Task: estimate the MACE-MPA-0 (machine-learned potential) result for cubic In4NP3 in P-43m, cubic.
Answer: V/N 23.4 Å3/atom

Q: What does PBE+D3(BJ) give for cubic Li2O in Fm-3m, cubic?
A: The bulk modulus B is 92 GPa.
In the lab, it shows a bulk modulus of 89 GPa (room temperature or extrapolated to static limit).

Task: estimate the WC result for RuO2 in I41/amd (remark: doubtful: it includes the strain energy of another functional's geometry).
Answer: formation enthalpy -0.90 eV/atom
Experiment gives RuO2 (tetragonal, P42/mnm) a formation enthalpy of -305 kJ/mol (298 K).

Q: What does GGA-PBEsol give for tetragonal Ge2LaMn2 in I4/mmm, tetragonal (AFM, alternating (001) planes)?
A: The magnetization M is 0.00 μB/atom.
When Ge2LaMn2 (ThCr2Si2 type, I4/mmm) is measured, the saturation moment per atom is 0.6 μB (powder, 4.2 K, at 20 kOe, Faraday method).

Q: What does GGA-PBE give for tetragonal LaNaO6Ru2 in I-42m, tetragonal (biaxially strained by +0.8% in the (001) plane)?
A: The unit-cell edge length a is 5.516 Å, the cell parameter along the c axis is 7.934 Å, the crystallographic density Dx is 6.328 g/cm^3, the mean nearest-neighbour (NN) spacing is 2.091 Å, the minimum first-shell distance around O is 1.984 Å and the maximum distance from O to its first-shell neighbors is 2.002 Å.

Q: What does LDA (VWN) give for Ta2WPtSi4 in Pm?
A: The density of states within about 0.2 eV of the Fermi energy is 0.592 states/eV per atom.

Task: estimate the PW91 result for Ni in Fm-3m.
Answer: density of states within about 0.2 eV of the Fermi energy 1.726 states/eV per atom, mean magnitude of the group velocity on the Fermi surface 2.740 10⁵ m/s, spin polarization ratio near the Fermi energy -80.27 %, Voigt–Reuss–Hill shear modulus 90.79 GPa, isotropic Young's modulus in the Voigt–Reuss–Hill (VRH) scheme 235.9 GPa and elastic stiffness coefficient c11 271.7 GPa
Measurements on it find a shear modulus of 76 GPa (electroformed), a Young's modulus of 210 GPa (approximate) and a C11 of 250 GPa (298 K).

Task: estimate the HSEsol result for orthorhombic O6Pb2TiZr in Pmm2, orthorhombic (at p = 15 GPa) (remark: doubtful: the result may have an error that comes from the set-up or the analysis).
Answer: calculated band gap 3.38 eV

Q: What does rSCAN give for NaCl-type SZn (remark: doubtful: the gap is so narrow that the bands may be crossed or inverted)?
A: The calculated direct band gap is 2.719 eV.
As measured, SZn (β, F-43m) has a band gap of 3.6 eV (0 K).

Task: estimate the HSE06@PBE result for cubic BiCs2H6Rb in Fm-3m, cubic.
Answer: calculated band gap 2.59 eV

Task: estimate the GGA-PBEsol result for RhCu in Cm.
Answer: density of states within about 0.4 eV of the Fermi energy 1.073 states/eV per atom

Task: estimate the rVV10 result for hexagonal Co3GeHf3Si2 in P-62m, hexagonal (remark: doubtful: it includes the strain energy of another functional's geometry).
Answer: formation enthalpy -0.66 eV/atom